Task: estimate the r²SCAN result for the (110) surface of MgSn2O5 in Cmcm.
Answer: surface energy γ 0.90 J/m^2

Q: What does r²SCAN give for a (221) slab of perovskite-type YRh3B?
A: The surface energy γ is 2.34 J/m^2.